Calculated properties

Crystal & Space group & Theory & Average Bader charge of Ac [e] & Average Bader charge of C [e] & Average Bader charge of O [e] \\
\hline
AcCO & C2/m, no. 12 & r2SCAN meta-GGA & 2.22 & -0.77 & -1.45 \\